Calculated properties

PBEsol gives the band of the bend of OH bonded to two Al (the 3rd highest in wavenumber of 3 such; one mode per cell) at the reacting site after the step O-H* + SiMe3(NMe2) → O-SiMe3* + HNMe2 on hydroxylated α-Al2O3(0001) with a bridging OH density of 15.3 nm⁻² (1.4 nm² cell) (remark: such values missed their lab check in r2SCAN+rVV10; the product may have lower forms; less sure, as it couples to atoms that were held) a harmonic vibrational frequency of 777 cm^-1. r2SCAN on r2SCAN+rVV10 geometries gives the reaction Si-N + HCl → Si-Cl + H-N of one molecule with one Si-N bond in amorphous SiOCN with 11% H (modelled as Si40O40N18C10H14) (at one 1.74 Å bond picked as typical, with the attacked Si bonded to 3 O and 1 N, and the leaving N to 1 H and 2 Si at angles of 107° and 139° to the bond) (remark: not checked against measurements; the glass is a bond-switching model) a pre-reaction complex (PRC) formation energy from the free gas molecule and the empty glass host of -0.24 eV. r2SCAN gives Si3N4 (silicon nitride) (P6_3/m) (β-Si3N4-type structure, in biaxial tension in (10-10), equal strains in the plane, free along its normal) (remark: not checked against measurements; the crystal gives way abruptly) an ideal biaxial tensile strength σid (first peak in true stress) of 44.4 GPa and a nominal equibiaxial strain at the stress maximum of 13.5 %. ωB97M-V//ωB97X-D3(BJ) gives CO neutral loss (AuCl(CO)⁻ → AuCl⁻, gas phase) (remark: not checked against measurements) an energy of dissociation at 0 K of 0.93 eV. a mean-field microkinetic model on rev-vdW-DF2 (worse than guessing on published processes) predicts that Rh thermal ALD on Rh(111) with Rh(CH2CHCH2)(CO)2 as the precursor and O2 as the co-reactant (doses: 10 Pa for 2 s then 100 Pa for 10 s, with 5 s purges) (remark: this model missed its lab check; the model has no sink for the precursor's carbon, so any that stays limits growth; unlimited, CVD-like growth from an endless supply of gas, with solid C favoured) has a net Rh GPC at 300 °C of 16 atoms/nm² and a net Rh GPC at 400 °C of 300 atoms/nm². HSE06 on r2SCAN geometries (VASP) predicts that Sb on In's site at the coherent twin boundary on (111) in InP (F-43m) (a rotation twin, charge 0) (remark: not checked against measurements) has an E_seg at the site nearest the fault plane, negative for binding of -0.027 eV and a ΔE_seg (most favorable site near the fault, negative = segregation favored) of -0.070 eV. r2SCAN+rVV10 gives a cluster of 6 Ag atoms on the bare TiN(100) surface (lowest heaped or upright form) a minimum Ag–Ag distance within the cluster of 2.66 Å, a closest contact with a surface N atom of 2.36 Å, a net atomic charge summed over the cluster, Bader method of -0.43 e, a Hirshfeld net spin population N↑ − N↓ of the cluster of 0.0 μB and a metal–support adhesion energy of the whole cluster, with the free cluster held in its adsorbed shape (positive if bound) of 4.04 eV. r2SCAN+rVV10 gives one H2O molecule in a-Ta3N5 (at one cell's lowest site, centred 2.43 Å from the nearest atom of the undisturbed glass, closest contact H to N 1.54 Å) (remark: not checked against measurements; a learned potential made the glass; for the intact gas, which may also react with the glass) a solution energy (relative to the free gas, negative if bound) of -1.45 eV and an E_sol(with ZPE) − E_sol(without ZPE) of 0.09 eV. rev-vdW-DF2//r2SCAN+rVV10 predicts that the reaction Hf(NEtMe)4 → C12H31HfN4* + H* (by C-H scission; Hf(NEtMe)4 = tetrakis(ethylmethylamido)hafnium) at a full inhibitor layer of (dimethylamino)trimethylsilane (bound by SiMe3(NMe2) → SiC5H14N* + ½ H2; 1.9 per nm²) on bare (0001) face of ruthenium (1.57 nm² cell) (remark: not checked against measurements; the inhibitors move aside, over an unknown barrier) has a reaction energy to the adsorbed products, relative to the separated reactants of -0.52 eV. r2SCAN predicts that a Zn atom (bonded to 5 O; 3.66 Å from the defect) at an O vacancy holding two H (charge 0; as two H on metals; the missing O was bonded to 1 In, 1 Ga and 1 Zn; nearest metals Zn at 1.9 Å, Ga at 1.9 Å, In at 2.3 Å, Zn at 3.4 Å and Zn at 3.5 Å) in In-Ga-Zn oxide (amorphous, 5:1:6 metal atomic ratio) (remark: such values missed their lab check; a learned potential made the glass) has a ⁶⁷Zn NMR quadrupolar coupling parameter C_Q of -24.4 MHz and an electric field gradient asymmetry parameter of 0.28. transition-state theory on r2SCAN+rVV10 gives tetrakis(tert-butoxo)hafnium adsorbed on a full inhibitor layer of butanethiol (bound by BuSH → C4H9S* + ½ H2; 6.1 per nm²), less one molecule per cell, on bare (111) face of copper (1.48 nm² cell, gas at 10 Pa) (remark: not checked against measurements; with estimated vibrations) a base-10 logarithm of the equilibrium fractional coverage of the intact adsorbate at 250 °C, without reactions of -9.4. LAK on r2SCAN geometries gives an O atom (bonded to 2 In and 1 Ga; 3.36 Å from the defect) at interstitial H (charge -1; as H on metal; nearest metals In at 2.0 Å, Ga at 2.1 Å, In at 2.2 Å, Ga at 2.6 Å and Ga at 3.0 Å) in amorphous In-Ga-Zn oxide (In:Ga:Zn = 2:2:1) (remark: such values missed their lab check; a learned potential made the glass; usually not the lowest form at this charge) a ¹⁷O QCC (C_Q) of 4.14 MHz. ωB97X-D3(BJ) predicts that gaseous MoBr(CO) (name: bromo(carbonyl)molybdenum) has a Hirshfeld charge q(Mo) of 0.34 e, a Hirshfeld charge q(Br) of -0.31 e, a net Hirshfeld charge on coordinated CO of -0.03 e, a Mo Hirshfeld spin population of 4.39, a Br Hirshfeld spin population of 0.14 and an unpaired spin population on the carbon monoxide ligand from Hirshfeld analysis of 0.48. r2SCAN + transition-state theory with r2SCAN vibrations gives Ni2Si (dinickel silicide) (Pnma) (0.2 at.% excess Ni) (remark: this method missed its lab check on diffusion in compounds; a lower path may exist) a local Arrhenius slope at 300 °C, as an activation energy, of the net-transport (not tracer) diffusivity of Si in the b direction of 1.55 eV, a log₁₀(Db / cm² s⁻¹) for net Si transport at 100 °C (non-tracer) of -26.7, a log₁₀(Db / cm² s⁻¹) for net Si transport at 300 °C (non-tracer) of -19.4, a log₁₀(Db / cm² s⁻¹) for net Si transport at 400 °C (non-tracer) of -17.4, a frequency factor D0 of the silicon net-transport diffusivity (not the tracer value), b-axis direction of 2e-06 cm²/s and an activation volume for net-transport (non-tracer) diffusion of Si along the b axis of 0.59 atomic volumes. ωB97M-V//PBE0-D3(BJ) predicts that the gas-phase reaction SiCl4(C2H4) → SiCl4 + C2H4 (remark: not checked against measurements; a ligand is only loosely held) has a bond dissociation enthalpy, ΔH_298 of 4.3 kJ/mol, a reaction Gibbs energy, ΔrG, at T = 298 K and p = 1 bar of -24 kJ/mol, a reaction Gibbs energy, ΔrG, at T = 500 K and p = 1 bar of -49 kJ/mol and a reaction Gibbs energy, ΔrG, at T = 700 K and p = 1 bar of -73 kJ/mol. LDA on r2SCAN+rVV10 geometries predicts that an unsupported 5-cation-layer Hf0.5Zr0.5O2 (101) slab cleaved from the tetragonal P42/nmc phase (indexed on a 3.6 × 3.6 × 5.2 Å cell, Hf and Zr in alternate planes, with 2 × (O replaced by 2 F) on each face per 45 Å² cell) (remark: not checked against measurements) has a specific surface energy (mean of both faces, relative to the crystal and free HF and H2O at 0 K) of -0.12 J/m^2, an excess energy over the bulk monoclinic (P21/c) polymorph and free HF and H2O molecules at 0 K of 50.2 meV per cation, a relative energy of the parent bulk polymorph, referenced to bulk monoclinic P21/c of 84.7 meV per cation, a reaction energy relative to the bare film per O replaced by 2 F, consuming HF and releasing H2O (negative if favorable) of -2.204 eV and an abs. face-to-face vacuum-level offset of 0.05 eV.